| Formula | Space group | Case | Method | Largest principal value of the r2SCAN BTE lattice thermal conductivity tensor at 100 K [W m⁻¹ K⁻¹] | Isotope-pure κ_ph at T = 100 K, averaged over directions (BTE, r2SCAN) [W m⁻¹ K⁻¹] | Relative weight of four-phonon processes in the scattering of heat-conducting phonons at 100 K (r2SCAN Boltzmann transport) [%] | Λ_50 at 100 K (phonon BTE, r2SCAN) [nm] | a-axis lattice thermal conductivity at 100 K (r2SCAN, phonon BTE) [W m⁻¹ K⁻¹] | Phonon thermal conductivity along b at 100 K from r²SCAN Boltzmann transport calculations [W m⁻¹ K⁻¹] |
|---|---|---|---|---|---|---|---|---|---|
| Na2Zn2O3 | P43212 | temperature: 100 | r²SCAN | 14.43 | 14.53 | 3.0 | 184.8 | 14.43 | 14.43 |